Calculated properties

According to r2SCAN+rVV10 with HSE06 band edges, an antimony-on-sulfur substitution (Sb_S) in 3R-MoS2 (on the 3a site with 3 Mo neighbours at a mean 2.40 Å, with the pure elements as reservoirs) (remark: not converged with the cell's size; not checked against measurements) has a formation energy with Fermi level in mid gap of 2.03 eV and a most stable charge with Fermi level in mid gap of -1 e.
At the HSE06 level, a vacant oxygen site next to an indium-on-hafnium substitution (Va_O–In_Hf) in monoclinic HfO2 (P2_1/c, monoclinic) (charge -2, spin 1/2, on the O site with 3 Hf at a mean 2.08 Å, about C1 symmetry, nucleus: Hf with 7 O at 2.08 to 2.23 Å, 3.33 Å from the atom with the most spin) shows a net spin on the atom (in its Voronoi cell) of 0.094 electrons, a net p spin on the atom (in its PAW sphere) of 0.001 electrons and a net d spin on the atom (in its PAW sphere) of 0.075 electrons.
According to r2SCAN+rVV10//rev-vdW-DF2, C2(ads) on N-precovered Ru(0001) with an N areal density of 5.9 × 10^14 cm⁻² (1.02 nm² cell) (remark: the same calculation in rev-vdW-DF2 missed its lab check on clean surfaces; the layer rearranges into a higher form than its reference, and a lower one may exist) has a formation energy (against CH4(g) and H2(g)) of 4.11 eV and a change in adsorption energy from the clean surface (positive if weaker) of 0.97 eV.
According to r2SCAN on HSE06 geometries, In on Zn's site next to a vacancy of Zn in wurtzite ZnO (P63mc) (charge +1, spin 1, about Cs symmetry, nucleus: Zn with 4 O at 1.93 to 2.02 Å, 2.02 Å from the atom with the most spin, mean of 2 alike) (remark: the isotropic part lacks core polarization) has an isotropic ⁶⁷Zn hyperfine coupling a of -9.96 MHz and an axial ⁶⁷Zn hyperfine coupling b (A∥ = a + 2b) of 1.28 MHz.
According to r2SCAN with HSE06 band edges, a phosphorus-on-nitrogen substitution (P_N) in InN (remark: this method missed its lab check) has an only stable charge of 0.00 e.
At the HSE06 level, L21 ZnNi2Ge (r2SCAN structure) shows a mean Fermi velocity of 9.87 ×10⁵ m/s.
According to GGA-PBEsol, polar orthorhombic (Pca21) HfO2 with Ce on 6.25% of the cation sites ((111) film at -1% biaxial strain, one quasi-random Hf30Ce2O64 cell, uniform polarization reversal with oxygen crossing the cation planes, through Pbcm) (remark: the same calculation in r2SCAN+rVV10 missed its lab check; real films switch at far lower fields) has an intrinsic coercive field from the path's steepest slope (forward) of 20.3 MV/cm and an intrinsic coercive field from the path's steepest slope (backward) of 19.1 MV/cm.
According to r2SCAN+rVV10, the reaction Ru(dmbd)(CO)3 → C9H9O3Ru* + H* (by C-H scission; Ru(dmbd)(CO)3 = tricarbonyl(2,3-dimethylbutadiene)ruthenium) on amorphous MoO3 with 4.1 OH per nm² (a model of molybdenum's native oxide) (1.46 nm² cell) (remark: not checked against measurements; one patch of a glass that a learned potential made) has a reaction energy (from the separated reactants to the adsorbed products) of -0.72 eV.
According to r2SCAN+rVV10//rev-vdW-DF2, the reaction CCCHCCHO* + O* → CCCHCCO* + OH* on Cu(111) (remark: the same calculation in rev-vdW-DF2 missed its lab check) has an activation barrier from the separately adsorbed reactants of 1.31 eV.
According to r2SCAN + harmonic transition-state theory, an O vacancy near the interface of Al2O3 on Al0.25Ga0.75N(0001) (0.8 Å into the amorphous Al2O3 from interface 1, the Ga face, (0001), of Al0.25Ga0.75N against Al2O3, total charge +2, reaction: H in the O vacancy + H on a nearby anion → the vacancy + H2) (remark: one path at one site in one model; only H's modes are counted; no tunnelling; not checked against measurements) has a kinetic isotope effect on the forward rate, hydrogen over deuterium (at 125 °C) of 3.1 and a kinetic isotope effect on the forward rate, hydrogen over deuterium (at 400 °C) of 2.1.
At the r²SCAN level, the hydrogen interstitial next to substitutional bismuth (H_i–Bi_Si) in Si (in its lowest form at each charge) shows a lowest principal value of the elastic dipole (positive if it expands the crystal) (charge 0) of 9.7 eV, a middle principal value of the elastic dipole (positive if it expands the crystal) (charge 0) of 9.7 eV and a highest principal value of the elastic dipole (positive if it expands the crystal) (charge 0) of 11.8 eV.
According to r2SCAN+rVV10, a free-standing (11-20) film of 6 cation layers cut from α (corundum, R-3c) Ga2O3 (indexed on a 5.0 × 5.0 × 13.4 Å cell, with 4 H2O taken up on each face per 39 Å² cell) (remark: not checked against measurements; some molecules are loosely bound and turn easily; sensitive to the arrangement of H) has a change from the bulk in the spacing between cation layers 1 and 2 (counted from the face with the higher vacuum level) of 0.4 %, a change from the bulk in the spacing between cation layers 2 and 3 (counted from the face with the higher vacuum level) of -0.2 %, a change from the bulk in the spacing between cation layers 3 and 4 (counted from the face with the higher vacuum level) of -0.1 %, a change from the bulk in the spacing between cation layers 4 and 5 (counted from the face with the higher vacuum level) of -0.2 % and a change from the bulk in the spacing between cation layers 5 and 6 (counted from the face with the higher vacuum level) of 0.4 %.